DFT results

r²SCAN+rVV10 run on isolated slab with 8 metal-atom layers built from bulk ferroelectric Pca21 HfO2 in the (011) orientation, polar axis c, 1×2 cell, with 3 × (OH⁻ added on the positive face and H⁺ added on the negative face) per 74 Å² cell (remark: not checked against measurements; includes the effect of the field from its faces' net charge; it may have no barrier to the lower form; only metastable) finished: excess energy per surface area (mean of both faces, relative to the crystal and free H2O at 0 K) = 1.378 J/m², energy relative to the bulk monoclinic (P21/c) phase and free H2O at 0 K = 444.1 meV per cation, energy above the lowest structure found for this film = 31 meV per cation